DFT results

MnFe2Co3(0 1 0) slab (Cmmm, #65), 4.0 Å thick layer / r2SCAN meta-GGA (remark: doubtful: it includes the strain energy of another functional's geometry) / γ_surf 2.27 J m⁻²
Ca3EuP2Br2 (Pm, #6) / MACE-MPA-0 (machine-learned potential) / G_VRH 20.59 GPa / Hill Young's modulus E_H 52.05 GPa / highest Gamma-point phonon wavenumber of the calculated cell 268.2 1/cm / mixing enthalpy with respect to R-3m Eu2PBr and R-3m Ca2PBr 3.853 meV/atom / Poisson's ratio ν_H in the Hill approximation 0.264 / isotropic aggregate V_P 4.230 km s⁻¹